Computed values

PbSnMg2S2Se2 [Cm] by HISS => cell volume per atom 23.0 Å3/atom
gallium orthotantalate [Cmmm], [100] axis strained uniaxially by +3% by DFT (PBEsol) => cell volume per atom 11.2 Å3/atom
Zn6Ag2B [Fm-3m] by optB86b-vdW => cell volume per atom 14.7 Å3/atom
ScLi2O2F [P-3m1] by PET-OMAD-S (machine-learned potential) => cell volume per atom 9.6 Å3/atom
Hg2GeSnBi4 [I-4] by HSE06 hybrid DFT => cell volume per atom 36.6 Å3/atom
Ga5B3P8 [R3m] by DFT (PBEsol) => cell volume per atom 16.8 Å3/atom
zirconium(IV) telluride [R-3m], at 4.5 gigapascals by HSE06+D3(BJ) => cell volume per atom 26.3 Å3/atom
Ru7Ag [P4/mmm] by HSE12 => cell volume per atom 13.7 Å3/atom